Simulation summary

Q: What does PBEsol ΔSCF on r2SCAN+rVV10 geometries give for a surface Ta atom (bonded to 5 N, and to F of the adsorbate; 0.5 Å below the adsorbate-free surface's top heavy atom; one of 2 alike) beside reacted CF2 (split into C (on N and Ta) and 2 × F (on Ta)) on clean, distorted cubic TaN(100) surface (coverage 0.65 per nm²) (remark: its lab check passed, but had no case like this; the thin slab distorts; the surface is metastable, as it has a lower form; the slab is probably too thin, so it may be 0.4 eV off; other products may be lower)?
A: The Ta 4f7/2 binding energy shift relative to the substrate peak is 0.23 eV.